First-principles data

1. monoclinic Co3FeP4O16 (#6): r²SCAN+U formation energy -2.0 eV per atom
2. monoclinic AcY2LaSe4 (#10): r²SCAN+rVV10 formation energy -2.1 eV per atom
3. orthorhombic GeF2 (#62): r²SCAN+rVV10 bulk-to-shear modulus ratio 1.40, longitudinal sound velocity 3.13 km/s, speed of sound (transverse waves) 1.89 km/s, vm 2.09 km/s, Debye characteristic temperature 250 K, minimum phonon thermal conductivity 0.62 W/m-K
4. orthorhombic Li2Si3O7 (#57): r2SCAN Si 3p PDOS per atom integrated over occupied states 0.9, DOS-weighted average of E − E_VBM over occupied Si 3p states -4.52 eV, O 2p PDOS per atom integrated over occupied states 5.2, DOS-weighted average of E − E_VBM over occupied O 2p states -2.57 eV